HISS predicts that C on O's site next to interstitial H in β-Ga2O3 (C2/m) (on the O site with 3 Ga neighbours at a mean 1.91 Å, net spin 0 μB at charge +3 and 1 μB at charge +2, in a metastable form at charge +3) (remark: it has rearranged away from the named sites; one charge is never the lowest (negative U); this method missed its lab check) has a transition level ε(+3/+2) measured from the VBM of 2.57 eV and a transition level ε(+3/+2) measured down from the CBM of 2.82 eV.

r2SCAN predicts that Re at the In position in c-indium oxide (on the In site with 6 O neighbours at a mean 2.18 Å, net spin 2 μB at charge +2 and 3 μB at charge +1, in a metastable form at charge +2) (remark: this method missed its lab check) has a transition level ε(+2/+1) measured from the VBM of 1.24 eV and a transition level ε(+2/+1) measured down from the CBM of 0.43 eV.